DFT results

1. BaPtGa(001) surface in P2_13, thickness t = 3.4 Å: HSE06 (remark: doubtful: it includes the strain energy of another functional's geometry) surface energy 0.77 J/m²
2. Nb4InGaB2 in P-6m2, Ge substituting for In, 1 in 4: r²SCAN substitution energy -0.07 eV
3. ordered Sc0.25In0.375Ga0.375N in P3m1, Cd dopant on a Ga site (CdGa) (site 1 of 3), site fraction 1/12: HSE06 (remark: doubtful: a missing or small moment may come from starting with too little spin, or none) substitution energy 3.64 eV
4. TaVPd2 in P4mm: LAK (remark: doubtful: the cells may be in different spin or electronic states, so their differences needn't come from the stated change) density of states N(E) averaged over approximately E_F ± 0.4 eV 0.621 states/eV per atom
5. Co2Al(100) surface in Cmmm, thickness t = 8.0 Å: PBEsol average nearest-neighbor distance ⟨d_NN⟩ 2.382 Å, slab thickness d between the centres of the outermost atoms 6.160 Å, shortest interatomic distance 2.326 Å
6. K2Na2SSe in P4mm, neutral Se vacancy, 48-atom cell: LDA calculated largest energy gap near the Fermi level 1.455 eV, calculated occupied-unoccupied gap 0.847 eV
7. YScO2 in R-3m, neutral Sc vacancy, 28-atom cell: PBEsol (remark: doubtful) net spin magnetisation per cell 0.344 μ_B, maximum spin magnetic moment on a single atom 0.016 μ_B
8. BaYIn2 in P4/mmm: GAM density of states N(E) averaged over approximately E_F ± 0.2 eV 0.701 states/eV per atom, ⟨v_F⟩ 4.126 10⁵ m/s
9. MgSc2Ir(110) surface in Fm-3m, thickness t = 7.0 Å: r²SCAN density of states N(E) averaged over approximately E_F ± 0.2 eV 0.966 states/eV per atom
10. Mg2Zn2CdO5 in Imm2: PBEsol calculated band gap E_g 1.14 eV
11. MgZrSn, (001)-oriented slab, ~8 Å thick, indexed on the ordered crystal's axes: HISS E_vac − E_F 4.36 eV
12. Sr2ZrGeO6 in Fm-3m, Bi dopant on a Ge site (BiGe), site fraction 1/4: TASK (remark: doubtful: the cell's symmetry or starting geometry may have kept it from a lower structure) calculated largest energy gap near the Fermi level 1.928 eV, calculated occupied-unoccupied gap 0.000 eV
13. ScIn2AlO6 in R3, Ge dopant on an Al site (GeAl), site fraction 1/4: r²SCAN unit cell dimension a 5.309 Å, cell parameter along the c axis 14.16 Å, mean dopant-site bond length (CN = 6) 1.945 Å, lattice volume change on a per-atom basis 1.556 %
14. Au6Cu in I4/mmm: PET-OMat-S (machine-learned potential) (remark: doubtful: the cells may differ in a second way, such as a distortion that only some of them made, so their differences needn't come from the stated change) modulus of rigidity (Hill average) 9.80 GPa, isotropic Young's modulus in the Voigt–Reuss–Hill (VRH) scheme 28.68 GPa, highest phonon frequency at q = 0 for the cell used in the calculation 183.0 cm-1
15. CsFeCl4 in Pnma: WC maximum spin magnetic moment on a single atom 3.669 μ_B
16. Nb4WAl in C2/m: PET-OMat-S (machine-learned potential) Θ_D (elastic) 298.1 K
17. Sc2Te3 in P21/m, (010) surface, 10.1 Å film: HSE12s E_vac − E_VBM 5.71 eV
18. VMoP2 in P-3m1, (10-10) surface, 8.1 Å film: r²SCAN density of states N(E) averaged over approximately E_F ± 0.2 eV 0.697 states/eV per atom
19. Pb3Si3C4Ge2 in Cm: LDA (remark: doubtful: it includes the strain energy of another functional's geometry) E_f 0.73 eV atom⁻¹
20. V3WCr in C2/m: PBEsol volume 13.1 Å^3/atom
21. VCu2 in I4/mmm, (101) surface, 9.8 Å film: HISS (remark: doubtful: it includes the strain energy of another functional's geometry) surface energy 2.10 J/m²
22. NaLiTe in Pnma: TASK calculated smallest direct gap 4.844 eV
23. Ba2NiP(11-20) surface in R3m, thickness t = 8.2 Å: r²SCAN density of states N(E) averaged over approximately E_F ± 0.2 eV 0.486 states/eV per atom
24. CsRbLiDyBr6 in Pmmm: r²SCANh maximum spin magnetic moment on a single atom 4.855 μ_B
25. CoPt3Ni2 in C2/m, (010) surface, 8.0 Å film: PBEsol density of states N(E) averaged over approximately E_F ± 0.2 eV 1.462 states/eV per atom, spin polarisation near the Fermi level -60.52 %, maximum spin magnetic moment on a single atom 2.123 μ_B
26. MnFeB2 in Amm2, neutral Mn on the Fe site (MnFe), supercell size: 24 atoms: r²SCAN+rVV10 density of states N(E) averaged over approximately E_F ± 0.4 eV 0.347 states/eV per atom, spin polarisation near the Fermi level -7.69 %, net spin magnetisation per cell 26.37 μ_B, maximum spin magnetic moment on a single atom 2.571 μ_B
27. ordered Cd0.4Hg0.6Se0.4Te0.6 in Cm, neutral Se on the Te site (SeTe) (next to 1 Cd and 3 Hg), 30-atom cell, μ_i = μ_i(pure element): HSE06 (remark: doubtful: it includes the strain energy of another functional's geometry) formation enthalpy -0.14 eV
28. LaRh6Sn4 in P-6m2, Sb dopant on a Sn site (SbSn) (9-fold site), site fraction 1/12: HSE06 density of states N(E) averaged over approximately E_F ± 0.4 eV 0.307 states/eV per atom
29. SnAs, P substituting for As in a sheet, 1 in 18: r²SCAN+SOC substitution energy 0.19 eV
30. W2IrCo in P4/mmm, Fe substituting for Co, 1 in 8: PBEsol substitution energy 0.25 eV
31. LiCaSb(001) surface in Pnma, thickness t = 4.1 Å: r²SCAN surface energy 0.67 J/m²
32. WCo(10-10) surface in R-3m, thickness t = 6.2 Å: HSE06 calculated band gap E_g 0.00 eV